Calculated properties

(100) tetragonal Sr₂NiO₃Cl surface in No. 129, 7.6 Å film by HISS -> calculated band gap 1.54 eV
tetragonal Cs₂RbNbOF₅ in No. 107 by GGA-PBEsol (remark: doubtful: the average over energy may be far from the value at the Fermi level itself, and can even change the other way) -> density of states within about 0.2 eV of the Fermi level 0.547 states/eV per atom
tetragonal CaHfNi₂ in No. 123, Cd atom occupying a Ca lattice site (Cd_{Ca}), 25% Cd by HSE12s -> density of states within about 0.4 eV of the Fermi level 0.434 states/eV per atom
WAlO4 in Cmmm, (100) surface, 9.5 Å film by HSE06 hybrid DFT (remark: doubtful: the k-mesh, or the interpolation on it, may be too coarse) -> work function 7.70 eV
(101̄1) rhombohedral MoPd₂ surface in No. 166, 11.9 Å film by r2SCAN meta-GGA -> mean distance to the nearest neighbour 2.663 Å, distance between the film's outermost nuclei 10.56 Å, shortest distance between two atoms 2.565 Å
Cs3TeO3F3 in R3, S substituting for F, 1 in 9 by GGA-PBEsol -> substitution energy 4.62 eV
Mo3Se4 in R-3, I substituting for Se (3-fold site), 1 in 16 by r²SCAN+SOC -> substitution energy 0.04 eV
Sn2S3Te in Pmc21, sheet, 2 layers by r²SCAN+D3(BJ) -> density of states within about 0.2 eV of the Fermi level 0.087 states/eV per atom
MgCd4Zn3S8 in Cm by r²SCAN+D3(BJ)-ATM (remark: doubtful: it includes the strain energy of another functional's geometry) -> energy of formation -1.00 eV per atom
tetragonal SrNi₄Ga₂ in No. 140 by MACE-MPA-0 (machine-learned potential) -> elastic constant C44 26.66 GPa, Poisson's ratio (Hill average) 0.340, longitudinal speed of sound in a polycrystal 4.448 km/s, transverse speed of sound in a polycrystal 2.191 km/s, elastic Debye temperature 294.3 K
(110) tetragonal HfZr₃CN₃ surface in No. 99, 11.4 Å film by r2SCAN meta-GGA -> mean distance to the nearest neighbour 2.231 Å, distance between the film's outermost nuclei 9.413 Å, shortest distance between two atoms 2.145 Å
L12 TiRh₃, Hf atom occupying a Ti lattice site (Hf_{Ti}), 1 in 8 by HSE06 hybrid DFT -> density of states within about 0.4 eV of the Fermi level 0.581 states/eV per atom